DFT results

DFT (PBE) run on BeB3 in P-43m, non-spin-polarized finished: D_calc = 2.56 g/cm^3, cohesion energy = 5.42 eV atom⁻¹, density of states at the Fermi level = 0.11 per eV per atom
DFT (r2SCAN) run on YRuAl3 in Pm-3m finished: net spin moment = 0.00 μ_B/atom
DFT (r2SCAN) run on MgPb5 in I4/m finished: net spin moment = 0.00 μ_B/atom
DFT (r2SCAN) run on Na3(HSO4)(SO4)·H2O in P1 finished: computed bandgap energy = 5.77 eV
hybrid DFT (HSE06) run on Ba2SrCl6 in P-6 finished: computed bandgap energy = 5.99 eV
DFT (r2SCAN) run on BaPb2CoO5 in I4/mcm finished: net spin moment = 0.00 μ_B/atom
DFT (r2SCAN) run on K2BeF4 in Fddd finished: D_calc = 2.42 g/cm^3, cohesion energy = 4.56 eV atom⁻¹
r²SCAN+D4 run on POF2 in P21 finished: net spin moment = 0.00 μ_B/atom
DFT (r2SCAN) run on Fe2P-type Pt2Ge, non-spin-polarized finished: cell volume per atom = 15.5 A^3/atom
hybrid DFT (HSE06) run on BaSrScNbO6 in I-4 finished: computed bandgap energy = 4.44 eV
DFT (r2SCAN) run on LiGaSn in P63mc finished: D_calc = 5.10 g/cm^3, energy relative to competing phases = 39 meV atom⁻¹, cohesion energy = 2.83 eV atom⁻¹, density of states at the Fermi level = 0.099 per eV per atom
r²SCAN+U run on RbFeF3 in C2/c (remark: the magnetic order is undecided) finished: net spin moment = 0.80 μ_B/atom [experiment: RbFeF3 (phase not stated): saturation moment per atom = 0.103 μB (1.46 K, weak spontaneous moment)]
a fit to the RPA's screening (on r²SCAN's bands) run on NaAg2F3 in R-3m finished: range-separation parameter of the model dielectric function = 1.39 Å⁻¹
r²SCAN+rVV10 run on CrHfF6 in I4/mmm finished: maximum magnetic moment on an individual atom = 3.14 μ_B, saturation magnetic polarisation Js = 0.00 T, lowest energy among non-FM spin configurations, referenced to FM = -1 meV per magnetic atom
r²SCAN+D3 run on SrLaO2Br in Cmmm finished: ΔHf = -3.20 eV atom⁻¹
DFT (PBE) run on NaHf2N3 in Cmc21 finished: cell volume per atom = 16.1 A^3/atom
DFT (r2SCAN) run on Ti3Re3Si2B in Pm finished: cell volume per atom = 13.5 A^3/atom
DFT (r2SCAN) run on ScCrC2 in P63/mmc finished: ΔHf = -0.39 eV atom⁻¹
DFT (r2SCAN) run on Ba4Ta2O9 in P63/m finished: ΔHf = -3.23 eV atom⁻¹
r²SCAN+rVV10 run on Nb9Se in C2/m finished: ΔHf = -0.14 eV atom⁻¹
DFT (PBEsol) run on Lu3Co14Pd11 in P4/mmm (remark: the magnetic order is undecided) finished: maximum magnetic moment on an individual atom = 1.89 μ_B, saturation magnetic polarisation Js = 0.79 T, absolute DOS spin polarization at EF = 66 %, lowest energy among non-FM spin configurations, referenced to FM = 0.0 meV per magnetic atom
DFT (r2SCAN) run on Li2Mn2O5 in P-1 finished: D_calc = 4.17 g/cm^3, cohesion energy = 4.79 eV atom⁻¹
r²SCAN+rVV10 run on CuMnCl4 in P21/c finished: D_calc = 3.45 g/cm^3, cohesion energy = 3.36 eV atom⁻¹
DFT (r2SCAN) run on PdAs2 in Pnnm finished: net spin moment = 0.00 μ_B/atom